DFT results

DFT-LDA predicts that the (001) face of Mg5In2Ga (I4/mcm, No. 140) has a work function of 3.90 eV. r2SCAN meta-GGA gives Mg2SeS (R3m, No. 160) a magnetic moment of 0.00 μB per atom.